{"compound": "HCO* on Ir(211) at an EtCp precoverage of 1.6 nm⁻²", "system": "slab cell with a surface area of 1.82 nm²", "method": "rev-vdW-DF2", "minimum adsorbate–surface C–Ir distance [Å]": 1.93, "minimum adsorbate–surface O–Ir distance [Å]": 2.12, "intra-adsorbate C–H bond length [Å]": 1.11, "intra-adsorbate C–O bond length [Å]": 1.28}
{"compound": "CO adsorbate on the Si-terminated (011) surface of IrSi (axis setting b < a < c) precovered with 2.5 Cl atoms per nm²", "system": "slab cell with a surface area of 1.57 nm²", "method": "rev-vdW-DF2", "minimum adsorbate–surface C–Ir distance [Å]": 1.99, "intra-adsorbate C–O bond length [Å]": 1.17}
{"compound": "enol-Hacac adsorbed on clean IrO2(110)", "system": "0.83 intact molecules per nm²", "method": "vdW-DF2", "remark": "the thin slab distorts; at best metastable, as a reacted form is lower in r2SCAN+rVV10", "shortest C-Ir bond length between adsorbate and surface [Å]": 2.15}